First-principles data

| formula | symmetry | case | theory | result |
|---|---|---|---|---|
| Ba3 Pd6 Tl5 | #71 | - | Eliashberg theory (on r2SCAN's linear response, with PBEsol's spin-orbit correction) | r2SCAN electronic specific heat coefficient γ, including any spin-orbit correction 23.68 mJ/(mol K²); T$_c$ (anisotropic Eliashberg, r2SCAN, any SOC correction included) 0.6 K; total EPC strength 0.51; T$_c$ (isotropic Migdal–Eliashberg) 0.5 K; defect-free London length λ$_L$ calculated with r2SCAN, including the spin-orbit correction if any 80 nm; intrinsic coherence length ξ$_0$ (r²SCAN, SOC-corrected where applicable) 738 nm |
| NbGa3 | I4/mmm | - | r2SCAN with the coupling to phonons | r2SCAN electronic specific heat coefficient γ, including any spin-orbit correction 1.69 mJ/(mol K²) |
| Mo4N3 | Imm2 | - | r2SCAN with the coupling to phonons | r2SCAN electronic specific heat coefficient γ, including any spin-orbit correction 11.77 mJ/(mol K²) |
| B1 Nb2 Ru6 | #225 | - | r2SCAN with the coupling to phonons | r2SCAN electronic specific heat coefficient γ, including any spin-orbit correction 19.46 mJ/(mol K²) |
| B1 N2 Ti4 | #63 | - | r2SCAN with the coupling to phonons | r2SCAN electronic specific heat coefficient γ, including any spin-orbit correction 7.32 mJ/(mol K²) |
| Ca1 Cd2 Mg4 | #136 | - | r2SCAN with the coupling to phonons | r2SCAN electronic specific heat coefficient γ, including any spin-orbit correction 11.43 mJ/(mol K²) |
| Ba1 Bi1 Pd2 | #59 | - | Eliashberg theory (on r2SCAN's linear response, with PBEsol's spin-orbit correction) | r2SCAN electronic specific heat coefficient γ, including any spin-orbit correction 7.31 mJ/(mol K²); T$_c$ (anisotropic Eliashberg, r2SCAN, any SOC correction included) 1.1 K; total EPC strength 0.60; T$_c$ (isotropic Migdal–Eliashberg) 1.0 K; defect-free London length λ$_L$ calculated with r2SCAN, including the spin-orbit correction if any 82 nm; intrinsic coherence length ξ$_0$ (r²SCAN, SOC-corrected where applicable) 364 nm |
| C2 In1 Nb4 | #63 | - | r2SCAN with the coupling to phonons | r2SCAN electronic specific heat coefficient γ, including any spin-orbit correction 11.92 mJ/(mol K²) |
| N3 O1 Ti8 | #10 | spin-orbit: if heavy | r2SCAN with the coupling to phonons | r2SCAN electronic specific heat coefficient γ, including any spin-orbit correction 14.07 mJ/(mol K²) |
| C3 O1 Zr4 | #65 | - | r2SCAN with the coupling to phonons | r2SCAN electronic specific heat coefficient γ, including any spin-orbit correction 5.89 mJ/(mol K²) |
| In3 Zn1 Zr2 | #119 | spin-orbit: if heavy | r2SCAN with the coupling to phonons | r2SCAN electronic specific heat coefficient γ, including any spin-orbit correction 6.37 mJ/(mol K²) |
| Ta1 W7 | #123 | - | Eliashberg theory (on r2SCAN's linear response, with PBEsol's spin-orbit correction) | r2SCAN electronic specific heat coefficient γ, including any spin-orbit correction 6.91 mJ/(mol K²); T$_c$ (anisotropic Eliashberg, r2SCAN, any SOC correction included) 0.0 K; total EPC strength 0.18; T$_c$ from the isotropic Eliashberg equations using r2SCAN with any SOC correction applied 0.0 K; λ⟨ω²⟩ (r2SCAN, with any SOC correction) 74 meV²; logarithmic average phonon frequency ω$_{log}$ 18.8 meV |
| Al6 La2 Zn3 | #189 | - | r2SCAN with the coupling to phonons | r2SCAN electronic specific heat coefficient γ, including any spin-orbit correction 9.44 mJ/(mol K²) |
| Ti2Ge3Si | C2221 | - | r2SCAN with the coupling to phonons | r2SCAN electronic specific heat coefficient γ, including any spin-orbit correction 6.11 mJ/(mol K²) |
| FeB-type HfSi | - | - | Eliashberg theory (on r2SCAN's linear response, with PBEsol's spin-orbit correction) | r2SCAN electronic specific heat coefficient γ, including any spin-orbit correction 0.90 mJ/(mol K²); T$_c$ (anisotropic Eliashberg, r2SCAN, any SOC correction included) 0.0 K; total EPC strength 0.13; T$_c$ (isotropic Migdal–Eliashberg) 0.0 K; λ⟨ω²⟩ (r2SCAN, with any SOC correction) 103 meV²; Allen-Dynes logarithmic average frequency ω$_{ln}$ (r2SCAN, any SOC correction included) 20.8 meV |
| B1 S3 Sc4 | #65 | - | r2SCAN with the coupling to phonons | r2SCAN electronic specific heat coefficient γ, including any spin-orbit correction 5.31 mJ/(mol K²) |
| Al2 Ni1 | #225 | spin-orbit: if heavy | r2SCAN with the coupling to phonons | r2SCAN electronic specific heat coefficient γ, including any spin-orbit correction 3.91 mJ/(mol K²) |
| Ca4 In1 Rh1 | #2 | spin-orbit: if heavy | r2SCAN with the coupling to phonons | r2SCAN electronic specific heat coefficient γ, including any spin-orbit correction 6.77 mJ/(mol K²) |
| Be1 Ni3 Sc2 | #194 | - | r2SCAN with the coupling to phonons | r2SCAN electronic specific heat coefficient γ, including any spin-orbit correction 10.66 mJ/(mol K²) |
| C2 Ga1 Ti3 | #194 | - | r2SCAN with the coupling to phonons | r2SCAN electronic specific heat coefficient γ, including any spin-orbit correction 4.82 mJ/(mol K²) |
| Ge1 Ni2 Zn3 | #227 | - | r2SCAN with the coupling to phonons | r2SCAN electronic specific heat coefficient γ, including any spin-orbit correction 5.75 mJ/(mol K²) |
| O1 Sc2 Y2 | #123 | - | r2SCAN with the coupling to phonons | r2SCAN electronic specific heat coefficient γ, including any spin-orbit correction 18.87 mJ/(mol K²) |
| Ca3 Li1 Ni1 | #11 | - | r2SCAN with the coupling to phonons | r2SCAN electronic specific heat coefficient γ, including any spin-orbit correction 9.66 mJ/(mol K²) |
| In1 N2 Sc3 | #194 | - | r2SCAN with the coupling to phonons | r2SCAN electronic specific heat coefficient γ, including any spin-orbit correction 6.33 mJ/(mol K²) |